## a-InGaZnO$_4$ at a low density of 5.53 g/cm³, O atom (bonded to 3 In and 1 Ga; 3.52 Å from the defect) at an O vacancy (charge 0; the missing O was bonded to 4 In; nearest metals In at 2.0 Å, In at 2.1 Å, In at 2.5 Å, In at 2.5 Å and Ga at 3.5 Å)
r²SCAN results
remark: such values missed their lab check; a learned potential made the glass
¹⁷O quadrupole coupling constant (C_Q): -1.96 MHz
electric-field-gradient (EFG) asymmetry η: 0.70